DFT results

* Nb4WMo5 in P4/mmm, neutral Nb-on-W antisite, 40-atom cell: BEEF-vdW DOS near E_F (about ±0.4 eV) 0.641 states/eV per atom
* As4Ga6NP in Cm, no. 8, neutral As monovacancy (VAs) (site 2 of 4), vs. pure elements, 36 atoms/cell: r2SCAN+rVV10 energy of formation 2.79 eV
* AgBaGa6 in P4/mmm, no. 123, neutral Ag monovacancy (VAg), vs. pure elements, 32 atoms/cell: HSE06 (remark: doubtful: it includes the strain energy of another functional's geometry) energy of formation 0.47 eV
* MoNb2S8Ta in Pmm2, no. 25, neutral S monovacancy (VS) (site 3 of 4), 24-site supercell: OFR2 (remark: doubtful: the average over energy may be far from the value at the Fermi level itself, and can even change the other way) DOS near E_F (about ±0.4 eV) 0.519 states/eV per atom
* AlBiCsH in P3m1, no. 156: r2SCAN arithmetic mean of the Voigt and Reuss shear moduli 15.05 GPa, VRH-averaged elastic modulus E 37.44 GPa, single-crystal elastic constant C11 58.53 GPa, single-crystal elastic constant C12 17.00 GPa, single-crystal elastic constant C13 11.95 GPa, single-crystal elastic constant C33 31.80 GPa
* A15 PtV3: MACE-MPA-0 (machine-learned potential) arithmetic mean of the Voigt and Reuss shear moduli 86.24 GPa, VRH-averaged elastic modulus E 225.9 GPa, single-crystal elastic constant C11 322.2 GPa, single-crystal elastic constant C12 135.9 GPa, single-crystal elastic constant C44 81.91 GPa, Hill-averaged Poisson ratio 0.310
* SrCa3Si2 in Pmc21: PET-OMat-S+D3(BJ) (machine-learned potential) elastic Debye temperature θ_D 326.0 K
* ordered Ga0.5Al0.5As0.875Sb0.125 in Cm, no. 8, substitutional Ge on the Al site (GeAl) (site 4 of 4), site fraction 1/8: PBEsol (remark: doubtful) net spin magnetic moment per cell 0.089 μ_B, highest spin moment of any atom 0.013 μ_B
* ordered Zr0.75Ti0.25Rh in P4/mmm, no. 123, (1 1 0) slab, film thickness 6.6 Å: HSE06 calculated bandgap energy 0.00 eV
* HfZr3Se8 in R-3m, neutral Zr interstitial, 24-atom cell, from the pure elements: HSE06+D3(BJ) (remark: doubtful: it includes the strain energy of another functional's geometry) energy of formation -1.66 eV
* ordered AlP0.25As0.25Sb0.5 in P3m1, no. 156, substitutional Ga on the Al site (GaAl) (next to 1 As and 3 Sb), site fraction 1/36: PBEsol ΔE_sub 0.06 eV
* Au6CrPd2 in C2/m, no. 12, (0 1 0) slab, film thickness 7.9 Å: WC (remark: not the ground state; doubtful: it includes the strain energy of another functional's geometry) surface energy 1.66 J m⁻²
* AgCu in P4/nmm, no. 129: PET-OMAD-S (machine-learned potential) mean atomic volume 14.0 Å3/atom
* AlBBi2Ga4N4 in Cm, no. 8: HSE06 (remark: doubtful: it includes the strain energy of another functional's geometry) ΔH_f 0.05 eV per atom
* Fe3GaSi2 in P6/mmm, no. 191, substitutional Co on the Fe site (CoFe), x_Co = 11.1%: HSE06 DOS near E_F (about ±0.4 eV) 0.239 states/eV per atom, near-E_F spin polarization -25.74 %, net spin magnetic moment per cell 17.78 μ_B, highest spin moment of any atom 2.419 μ_B
* AuSbSn in P3m1, no. 156, neutral Sn-on-Au antisite (SnAu), vs. pure elements, 27 atoms/cell: AM05 (remark: doubtful: it includes the strain energy of another functional's geometry) energy of formation 0.15 eV
* In2Ga4SeS5 in Cm: HSE06+D3 mean atomic volume 24.2 Å3/atom
* GePd5Sn in P4/mmm, no. 123, neutral Pd-on-Sn antisite (PdSn), 28-site supercell: r2SCAN DOS near E_F (about ±0.4 eV) 0.365 states/eV per atom
* ordered CaZn0.5Cd0.5As0.75P0.25 in Pm, no. 6: MACE-MPA-0 (machine-learned potential) ΔH_f -0.70 eV per atom
* NpOSe in P4/nmm, no. 129, substitutional Sb on the Se site (SbSe), site fraction 1/8: r2SCAN (remark: doubtful) DOS near E_F (about ±0.4 eV) 0.528 states/eV per atom, near-E_F spin polarization 69.98 %
* GdGe2Pt2 in P4/nmm, no. 129, (1 0 0) slab, film thickness 6.4 Å: r2SCAN surface energy 1.19 J m⁻²
* ordered Si0.5Sn0.5 in Cm, no. 8: LDA DOS near E_F (about ±0.4 eV) 0.077 states/eV per atom
* AlCo2Mn in P4/mmm, no. 123, substitutional Si on the Al site (SiAl), site fraction 1/8: PBEsol+DMFT long-time d-shell moment in the paramagnet (maximum over sites) 3.227 μ_B, instantaneous d-shell moment (maximum over sites) 3.451 μ_B
* D024 Pt3Ti in P63/mmc, no. 194: HSE06 DOS near E_F (about ±0.4 eV) 0.244 states/eV per atom